Simulation summary

formula; system; functional; remark; result
low quartz (silica); defect pair of an interstitial F atom and substitutional Sn on the Si site (F(i)–Sn(Si)), charge 0, spin 1/2, about C1 symmetry, nucleus: F with 1 Sn at 2.02 Å and 1 O at 2.06 Å, part of the defect, 2.06 Å from the atom with the most spin; HSE; HSE06, which gave the structure, may spread the hole too far; "net spin on the atom (in its Voronoi cell) 0.262 electrons; net s spin on the atom (in its PAW sphere) 0.004 electrons; net p spin on the atom (in its PAW sphere) 0.253 electrons"
Sc adatom defect in free-standing monolayer h-BN; -; HSE; "the conduction band edge is a weakly bound state; such values missed their lab check"; "transition level below conduction band (+2/+1) 6.41 eV; transition level below conduction band (+1/0) 3.08 eV"
amorphous In-Ga-Zn-O (In:Ga:Zn = 2:1:2); "O atom (neighbours Ga at 1.84 Å (which has 4 O), Zn at 1.98 Å (4 O), Zn at 2.05 Å (3 O), Zn at 2.08 Å (4 O); 2.99 Å from the defect) at an O vacancy holding two H (charge 0; as two H on metals; the missing O was bonded to 1 In, 1 Ga and 2 Zn; nearest metals Zn at 2.0 Å, Zn at 2.0 Å, Ga at 2.5 Å, In at 2.8 Å and Zn at 3.1 Å)"; r²SCAN; "not checked against measurements; a learned potential made the glass; includes a lasting rearrangement of the glass; with the core hole its sign may differ"; "initial-state O 1s binding-energy shift (relative to its element's mean in the defect-free film) 0.70 eV; initial-state O 1s binding-energy shift (relative to the same atom without the defect) 0.47 eV"
gaseous SnClI2⁻; singlet, anion of: chlorodiiodotin; ωB97X-D3(BJ); -; "Hirshfeld charge on the Sn atom 0.11 e; Hirshfeld charge on the Cl atom -0.37 e; Hirshfeld charge on each I atom -0.37 e"